First-principles data

HSE predicts that W on Ga's site with added H near the interface of amorphous Al2O3 on β-Ga2O3(-201) (β-Ga2O3, d = 0.3 Å from interface 1) (remark: one site in one model; not checked against measurements) has a binding energy (positive if bound) relative to interstitial H 4.3 Å into the β-Ga2O3 (Fermi level at the CBM of β-Ga2O3) of 1.32 eV.